Computed values

Crystal & Space group & Method & Remark & Energy of mixing from Ge4S2SeTe and Ge4O2SeTe in the Pm structure [meV/atom] \\
\hline
Ge4SOSeTe & Pm & rVV10 & doubtful: the cell and its end members may not have kept one structure & 30.36 \\